When Pt migration by the vacancy mechanism in NbN (P-6m2) (on N's site, paired with a vacancy of N, rich limits set by the pure elements or spontaneous vacancies, ignoring other compounds) is calculated with PBEsol on r²SCAN geometries (remark: the same calculation in r2SCAN missed its lab check; diffusion in real samples may be far faster), the activation energy of diffusion with equilibrium vacancies (Nb-rich) is 4.53 eV and the activation energy of diffusion with equilibrium vacancies (N-rich) is 7.19 eV.
We ran ωB97M-V/SMD//B3LYP-D4 with 12 explicit outer waters on the formation of [Ce(C6H8N3O2)(H2O)7]²⁺ from [Ce(H2O)8]³⁺ and C6H8N3O2⁻ in aqueous solution with release of H2O (ligand, in any protonation state: L-histidinate) (remark: this method missed its lab check; the method's mean absolute error on like measurements is 2.5 log units) and found that its log10 of the binding constant at 25 °C is 4.7 and its standard Gibbs energy of reaction at 25 °C is -26.9 kJ/mol.
When an ordered monolayer of the aminosilane C8H21NSi (O-H* + R-SiMe2(NMe2) → O-SiMe2R* + HNMe2, R = butyl) on hydroxylated α-Al2O3(1-102) surface, 4.1 terminal OH groups and 4.1 bridging OH groups per nm² (coverage 2.74 molecules nm⁻², 2 per surface cell) is calculated with BEEF-vdW on rev-vdW-DF2 geometries (remark: this kind of calculation missed its lab check; such changes were mostly too negative), the change in work function on coating (the step in the vacuum level, with no band bending) is 0.23 eV.
We ran rev-vdW-DF2 on the reaction AlFI3* → AlI3* + F* on Al-terminated D023-ZrAl3(110) (remark: this method missed its lab check; DFT didn't follow the whole path) and found that its activation barrier from the adsorbed reactant is 0.66 eV.